{"formula": "monoclinic ZnGaInO₄", "sg": "P2/m, No. 10", "case": "gallium-site vacancy, ordered cation arrangement, most stable geometry at each charge q", "xc": "DD-r2SCAN", "remark": "a doubtful state; the supercell may bias an open shell's anisotropy; not checked against measurements", "slope of the formation energy with tensile biaxial strain in the (001) plane (charge 0) [meV/%]": -163, "slope of the formation energy with tensile strain under uniaxial stress along [100] (charge 0) [meV/%]": -59}
{"formula": "monoclinic HfO2", "sg": "P21/c", "case": "La on Hf's site, in its lowest form at each charge", "xc": "DD-r2SCAN", "remark": "the supercell may bias an open shell's anisotropy; not checked against measurements", "slope of the formation energy with tensile biaxial strain in the (001) plane (charge 0) [meV/%]": -248, "slope of the formation energy with tensile strain under uniaxial stress along [100] (charge 0) [meV/%]": -47}
{"formula": "beta-Ga₂O₃", "case": "gallium-site chromium, ground-state configuration in each charge state", "xc": "r2SCAN meta-GGA", "remark": "the supercell may bias an open shell's anisotropy; not checked against measurements", "slope of the formation energy with tensile biaxial strain in the (001) plane (charge +2, Fermi level at the valence band top) [meV/%]": -1, "slope of the formation energy with tensile strain under uniaxial stress along [100] (charge +2, Fermi level at the valence band top) [meV/%]": 5}
{"formula": "monoclinic ZrHfO₄", "sg": "Pc, No. 7", "case": "hafnium-site tantalum, ordered alloy, lowest-energy configuration for each charge state", "xc": "HSE06 hybrid DFT", "remark": "the supercell may bias an open shell's anisotropy; not checked against measurements", "slope of the formation energy with tensile biaxial strain in the (001) plane (charge -1, Fermi level at the valence band top) [meV/%]": -5, "slope of the formation energy with tensile strain under uniaxial stress along [100] (charge -1, Fermi level at the valence band top) [meV/%]": 32}
{"formula": "MgO", "case": "magnesium-site osmium, ground-state configuration in each charge state", "xc": "HSE06 hybrid DFT", "remark": "the supercell may bias an open shell's anisotropy; not checked against measurements", "slope of the formation energy with tensile biaxial strain in the (001) plane (charge +2, Fermi level at the valence band top, minimum over orientations) [meV/%]": -84, "slope of the formation energy with tensile biaxial strain in the (001) plane (charge +2, Fermi level at the valence band top, maximum over orientations) [meV/%]": -68, "slope of the formation energy with tensile strain under uniaxial stress along [110] (charge +2, Fermi level at the valence band top, minimum over orientations) [meV/%]": -40, "slope of the formation energy with tensile strain under uniaxial stress along [110] (charge +2, Fermi level at the valence band top, maximum over orientations) [meV/%]": -32}
{"formula": "beta-Si3N4", "sg": "P63/m", "case": "interstitial O, in its lowest form at each charge", "xc": "DD-r2SCAN", "remark": "the supercell may bias an open shell's anisotropy; not checked against measurements", "slope of the formation energy with tensile biaxial strain in the (001) plane (charge +1, Fermi level at the valence band top) [meV/%]": -397, "slope of the formation energy with tensile strain under uniaxial stress along [100] (charge +1, Fermi level at the valence band top, minimum over orientations) [meV/%]": -176, "slope of the formation energy with tensile strain under uniaxial stress along [100] (charge +1, Fermi level at the valence band top, maximum over orientations) [meV/%]": -47}
{"formula": "rutile GeO2", "sg": "P42/mnm", "case": "F on O's site next to N on O's site, in its lowest form at each charge", "xc": "r2SCAN meta-GGA", "remark": "the supercell may bias an open shell's anisotropy; not checked against measurements", "slope of the formation energy with tensile biaxial strain in the (001) plane (charge +1, Fermi level at the valence band top) [meV/%]": -58, "slope of the formation energy with tensile strain under uniaxial stress along [100] (charge +1, Fermi level at the valence band top) [meV/%]": -15}
{"formula": "α-Al₂O₃", "sg": "R-3c, No. 167", "case": "aluminum-site bismuth, ground-state configuration in each charge state", "xc": "r2SCAN meta-GGA", "remark": "the supercell may bias an open shell's anisotropy; not checked against measurements", "slope of the formation energy with tensile biaxial strain in the (001) plane (charge +1, Fermi level at the valence band top) [meV/%]": -376, "slope of the formation energy with tensile strain under uniaxial stress along [100] (charge +1, Fermi level at the valence band top) [meV/%]": -133}